Cu4AuSb (F-43m) was studied in DFT (r2SCAN), where its average net Bader charge per Cu atom equals 0.02 e, its average net Bader charge per Au atom equals -0.41 e and its average net Bader charge per Sb atom equals 0.31 e.